Formula, System, Functional, Remark, "Standard Gibbs energy change (ΔG°, 25 °C) [kJ mol⁻¹]"
"the aqueous conversion of [Cd(CH2N5)2(H2O)4] (distorted octahedral, singlet, ligand bound by 2 ring N) to [Cd(CH2N5)2(H2O)2] (tetrahedral, singlet, ligand bound by 2 ring N)", "balanced by liquid water; ligand, in any protonation state: 5-aminotetrazolate", PBE0-D3(BJ)/SMD//B3LYP-D4 with no outer waters, not checked against measurements, 8.2
"the aqueous conversion of [Mn(C2H7NO)2(H2O)2]²⁺ (octahedral, sextet, ligand bound by 2 alcohol OH and 2 amine N, protonated at coordinated alcohol O ×2) to [Mn(C2H7NO)2(H2O)3]²⁺ (octahedral, sextet, ligand bound by 1 alcohol OH and 2 amine N, protonated at alcohol O and coordinated alcohol O)", "balanced by liquid water; ligand, in any protonation state: ethanolamine", ωB97M-V/SMD//B3LYP-D4 with 12 explicit outer waters and a learned potential's vibrations, not checked against measurements; unsure by about 10 kJ/mol, 7.0
"aqueous conversion of [Co(C3H2O4)(OH)(H2O)3] (octahedral, singlet, ligand bound by 2 carboxyl O) to [Co(C3H2O4)(OH)(H2O)3] (octahedral, quintet, ligand bound by 2 carboxyl O)", "ligand, in any protonation state: malonate", r2SCAN-D4/SMD//B3LYP-D4 with no outer waters, not checked against measurements, 16.2
"aqueous conversion of [GeF(H2O)2]⁺ (trigonal pyramidal, singlet) to [GeF(H2O)3]⁺ (seesaw, singlet)", equation balanced using liquid H2O, PBE0-D3(BJ)/SMD//B3LYP-D4 with no outer waters, not checked against measurements, 4.3